Calculated properties

Compound; Space group; Case; Functional; Remark; Result
adsorbate-free Ni(111) surface; -; ordered monolayer of the carboxylic acid C12H25NO2 (R-COOH → RCOO* + ½ H2, R = 11-aminoundecyl), 5.5 molecules per square nanometre, with 2 in the computational cell; optB88-vdW on rev-vdW-DF2 geometries; not checked against measurements; monolayer formation energy per molecule from the uncoated substrate and the vapor (negative values favorable) -2.33 eV
Cu-Sn compound Cu3Sn; Pmmn; brittle cleavage parallel to the (011) crystallographic plane, D0a, b < c < a axis convention, cleavage at a 0.61 Å interlayer spacing, Cu outermost on each half; r2SCAN; not checked against measurements; "work of cleavage into two relaxed (1×1) surfaces 2.33 J/m^2; unrelaxed cleavage energy (total for both faces) 2.76 J/m^2; peak tensile stress in unrelaxed cleavage 16.5 GPa; separation δ at maximum traction 0.6 Å; rigid decohesion energy per bond crossing the cleavage plane 0.30 eV"